DFT (PBEsol) predicts that TiWV2O8 (P2) (1 + 1 superlattice) has a DOS near E_F (about ±0.4 eV) of 0.476 states/eV per atom, a DOS spin polarization near E_F of 69.92 % and a highest spin moment of any atom of 1.605 μ_B.
PBE+D3 gives α-ThSi2-type lanthanum digermanide a DOS near E_F (about ±0.4 eV) of 0.441 states/eV per atom.
PBE+D3(BJ) predicts that a nanosheet of indium(II) telluride (InTe) (bilayer, one layer rotated by 180°, Te directly above Te) has an ionization potential of 5.19 eV.
LDA (VWN) predicts that a sheet of YInCl2 has a DOS near E_F (about ±0.2 eV) of 0.964 states/eV per atom.
PET-MAD-S 1.6 (machine-learned potential) predicts that ordered In₀.₅Ga₀.₂₅Al₀.₂₅As (Pmm2) has a V/N of 25.5 A^3/atom.
DFT-LDA gives zinc-blende aluminium antimonide a formation energy per atom of -0.20 eV atom⁻¹. As measured, it has a formation enthalpy of -50.2 kJ/mol, or -0.26 eV/atom (cubic, 298 K).
hybrid DFT (HSE06) gives a nanosheet of Zn₂PI (parallel bilayer, I-on-P stacking) (remark: doubtful) a conduction band minimum below the vacuum level of 3.29 eV.
DFT (r2SCAN) predicts that ordered AgIn₀.₅Ga₀.₅Se₂ (I-4) (3/3 superlattice) has a formation energy per atom of -0.54 eV atom⁻¹.
DFT-LDA gives a nanosheet of stannic selenide (SnSe₂) (bilayer, one layer rotated by 180°, Se directly above Se) a conduction band minimum below the vacuum level of 5.58 eV.
DFT-LDA predicts that Ga₄P₃N (Amm2) has a formation energy per atom of -0.33 eV atom⁻¹.
PBEsol+D3 gives Mg4S2TeSe (R3m) (2 + 2 superlattice) (remark: doubtful: it includes the strain energy of another functional's geometry) a formation energy per atom of -1.22 eV atom⁻¹.
MACE-MPA-0 (machine-learned potential) gives titanium tin oxide (TiSnO₄) (P-42₁m) (4/4 superlattice) a V/N of 11.6 A^3/atom.